Computed values

Formula; Symmetry; Method; Modulus of rigidity (G) [GPa]; Elastic modulus [GPa]; experiment
rhombohedral Al4 As4 Cd1 S1; R3m; r2SCAN+rVV10; 37; 96; -
tetragonal Cu1 Ge1 Zr4; P4/mcc; r2SCAN; 29; 80; -
rhombohedral O6 Ru1 Sr3; R-3; r2SCAN; 31; 84; -
tetragonal Fe1 Pd15 Sn4; P4/mmm; r2SCAN; 57; 153; -
HfZrSb; I4/mmm; r2SCAN; 37; 102; -
monoclinic Co1 Mn1 O12 V4; C2; r2SCAN+U; 30; 78; -
tetragonal Ba1 Mg1 O6 Sr1 Te1; P4/nmm; r2SCAN; 85; 210; -
c-silicon; -; r2SCAN+rVV10; 68.1; 166; shear modulus = 64.1 GPa, Young's modulus = 179 GPa